With GGA-PBEsol, we obtain for Pt5Cr(010) surface (Cmmm) (d_slab = 5.8 Å) a workfunction of 5.4 eV.

With GGA-PBEsol, we obtain for WBaN3(010) surface (C2/m) (d_slab = 7.7 Å) an electron affinity χ of 2.0 eV.

Calculations on the neutral point defect V_Sc in AuScO3 (Cmmm) (30-atom supercell, referenced to the pure elements) with MACE-MPA-0 (machine-learned potential) yield a formation enthalpy of 11.4 eV.

Calculations on the neutral point defect Ta_W (site 2 of 2) in W2TaTi2N5 (P3m1) (simulation box of 40 atoms) with r²SCAN yield a density of states within about 0.4 eV of the Fermi energy of 0.400 states/eV per atom.

Calculations on Ru substituting for Al in AlN (F-43m) (6.25% Ru) with PBEsol0 (remark: doubtful) yield a calculated largest gap near E_F of 1.721 eV. As measured, undoped AlN (zincblende, F-43m) has a band gap of 5.34 eV.

With r²SCAN, we obtain for the neutral point defect Sr_Nb in NbCoSr2O6 (Fm-3m) (simulation box of 40 atoms) a mean radial displacement of the defect's first coordination shell (positive outward) of 0.255 Å and a maximum host-atom displacement Δr_max of 0.475 Å.

With r²SCAN, we obtain for Ga substituting for Al in SrRhAl4Si2 (P4/mmm) (1 in 16) a cell length a of 4.205 Å, a unit cell dimension c of 8.310 Å, an average distance from the dopant site to its 9 nearest neighbors of 2.780 Å and an atomic volume change ΔΩ/Ω_0 of 0.009 %.

Calculations on the (010) surface of Ru3Co2Cu (Amm2) (7.9 Å film) with r²SCAN yield a density of states within about 0.2 eV of the Fermi energy of 0.949 states/eV per atom, a spin polarization P close to the Fermi level of -1.84 % and a highest spin magnetic moment among all atomic sites of 2.093 μB.

With r2SCAN+SOC, we obtain for PdZrWSe6 (Cm) a density of states within about 0.2 eV of the Fermi energy of 0.206 states/eV per atom.

Calculations on MgCs2Br2Cl2 (I4/mmm) with DFT-LDA yield a CBM effective mass of 0.36 m0.

Calculations on the point defect Ir_Rh in RhSrKH6 (F-43m) (1/8 substitution) with HSE (remark: doubtful: it includes the strain energy of another functional's geometry) yield a substitutional energy of -0.4 eV.

Calculations on Ni5Fe2(100) surface (C2/c) (d_slab = 10.9 Å) with HSE12s yield a net magnetization of 1.6 μ_B/atom.